Formula, Space group, System, Theory, Remark, Result
Σ27 (115)[1-10] symmetric tilt grain boundary in diamond-cubic Ge, -, -, PBEsol, not checked against measurements, separation work 1.66 J/m²
β-Si3N4, P63/m, "interstitial Pt, charge +1, spin 1/2, about Ci symmetry, nucleus: N with 3 Si at 1.77 Å and 1 Pt at 2.40 Å, 2.4 Å from the atom with the most spin, mean of 4 alike", r²SCAN on HSE06 geometries, in a test radical the isotropic part was over 25% off the all-electron value, ¹⁴N isotropic hyperfine coupling constant 20.2 MHz; nitrogen-14 anisotropic hyperfine parameter (A∥ − a)/2 4.43 MHz
"vacancy-compensated Ba-doped Pca2₁ Hf0.5Zr0.5O2, Ba on 9.38% of cation sites and vacancies on 4.69% of O sites", -, "fully relaxed, one Zr15Hf14Ba3O61 special quasirandom structure (SQS), single-domain, x_1 along the long axis and x_3 along P, with P referenced to fluorite", PBEsol, not checked against measurements; a more distorted form of the stress-free polar phase is lower, elastic stiffness constant C44 70 GPa; elastic stiffness constant C55 54 GPa; elastic stiffness constant C66 65 GPa
oxygen vacancy (V_O) in the vicinity of the Al2O3/GaN(0001) interface, -, "z = 0.8 Å into the a-Al2O3 from interface 1, GaN Ga face (0001) against amorphous Al2O3, coordinated by 2 Al and 1 Ga", HSE06, one site in one model; a lower structure may be missing; this method missed its lab check; includes rebonding, ΔQ = (Σ m_i ΔR_i²)^½ between charge states +2 and 0 12.5 amu^½ Å
threefold-coordinated N with a dangling bond (bonded to two Ga and one Al) near Si3N4/Al0.25Ga0.75N interfaces on polar Al0.25Ga0.75N faces, -, "depth 1.0 Å in the Al0.25Ga0.75N, N-polar (000-1) face against Si3N4, interface 2", HSE06, one site in one model; the defect moves or rebonds away from this site; this method failed its lab check on Si and SiC, "E_t − E_v (+1/-1), Al0.25Ga0.75N 1.60 eV; trap level (+1/-1) below E_C of Al0.25Ga0.75N 2.12 eV; thermodynamic transition level ε(+1/-1) relative to the valence band maximum of amorphous Si3N4 1.12 eV; trap depth below the conduction band of amorphous Si3N4, +1/-1 transition 3.33 eV"
clean (100) surface of TiN, -, "MoCl5 adsorbed on a full inhibitor layer of ethanol (bound by EtOH → C2H5O* + ½ H2; 6.7 per nm²), less one molecule per cell,, cell footprint 1.78 nm²", rev-vdW-DF2//r²SCAN+rVV10, not checked against measurements, non-dissociative adsorption energy (negative if bound) -2.02 eV
amorphous Ga2O3, -, "O atom (bonded to 4 Ga; 3.18 Å from the defect) at interstitial H (charge +1; as a hydroxyl; nearest metals Ga at 2.4 Å, Ga at 2.5 Å, Ga at 2.6 Å, Ga at 2.6 Å and Ga at 2.7 Å)", LAK on r²SCAN geometries, such values missed their lab check; a learned potential made the glass, C_Q (e²qQ/h) of ¹⁷O 4.20 MHz
polar orthorhombic (Pca21) ZrO2 with Lu on 6.25% of the cation sites and Ta on 6.25% of the cation sites, -, "stress-free, one quasi-random Zr28Lu2Ta2O64 cell, uniform polarization reversal through the tetragonal structure", r2SCAN, not checked against measurements; probably an upper bound, activation barrier for ferroelectric switching 40.9 meV per formula unit
O vacancy with 2 N in place of 2 O beside it near the interface of amorphous HfO2 on amorphous In2O3, -, at a depth of 2.4 Å in amorphous In2O3 from interface 1, r2SCAN, one site in one model; a lower structure may be missing; not checked against measurements, "ΔE_pass vs. gas-phase N2 and O2 molecules, negative if exothermic, E_F at the mid-gap of a-In2O3 8.89 eV"
"P42/nmc-phase HfO2 whose cation sites are 12.5% In and whose O sites are 3.12% vacant, the vacancies compensating the dopant", -, "no applied stress, one SQS realization with cell contents Hf28In4O62", r²SCAN+rVV10, "not checked against measurements; the tetragonal cell is distorted, and is tetragonal only on average; the cell is held, and may deform if free", one third of the trace of the optical dielectric tensor 4.70
orthorhombic tantalum(V) nitride, -, Ti interstitial defect, r2SCAN, -, "nearest-neighbour distance d_NN of Ti (neighbour: N), charge +4 2.10 angstrom; nearest-neighbour distance d_NN of Ti (neighbour: N), charge +3 2.21 angstrom; nearest-neighbour distance d_NN of Ti (neighbour: N), charge +2 2.22 angstrom; nearest-neighbour distance d_NN of Ti (neighbour: N), charge +1 2.23 angstrom; nearest-neighbour distance d_NN of Ti (neighbour: N), charge 0 2.19 angstrom"
orthorhombic nickel monosilicide, No. 62, "Y at the Si position, rich limits from the elemental reference phases or the onset of spontaneous vacancy formation, neglecting secondary compound phases", optB86b-vdW on r²SCAN geometries, not checked against measurements, "solution energy of Y under Ni-rich conditions, relative to bulk Y -0.01 eV; solution energy of Y under Si-rich conditions, relative to bulk Y 0.97 eV"